Zn vacancy near the interface of amorphous Al2O3 on ZnO(11-20), 2.3 angstroms inside the ZnO from interface 1 by HISS (remark: one site in one model; a metastable level in HSE06; the same calculation in HSE06 missed its lab check) → defect transition level (+1/0) above E_V of ZnO 2.11 eV, defect transition level (0/-1) above E_V of ZnO 1.36 eV